Calculations on a Si dangling bond (backed by two Ge and one O) with added NH2 near the interface of HfO2/SiO2 on Si0.75Ge0.25(001) strained to Si (0.4 Å into the Si0.75Ge0.25 from interface 4, the lower (001) face of Si0.75Ge0.25 against SiO2) with HISS (remark: one site in one model; shallow levels aren't counted; a lower structure may be missing) yield a q (E_VBM ≤ EF ≤ E_CBM, Si0.75Ge0.25) of 0.00 e.
Calculations on O_i near the SiO2/Si0.75Ge0.25(110) interface, Si0.75Ge0.25 strained to Si (0.3 Å into the Si0.75Ge0.25 from interface 1, bonded to 2 Si at charge 0) with TASK (remark: one site in one model; shallow levels aren't counted) yield a q (E_VBM ≤ EF ≤ E_CBM, Si0.75Ge0.25) of 0.00 e.